zinc-blende SiGe, Fe_{i} defect, chemically ordered alloy, total spin moment of 3 μ_B in the +1 charge state and 2 μ_B in the 0 charge state | HSE06 (remark: from an extrapolated curve; such barriers missed their lab check, and real ones can be far lower) | classical hole-capture energy barrier from the crossing of the configuration-coordinate curves, initial charge 0: 0.78 eV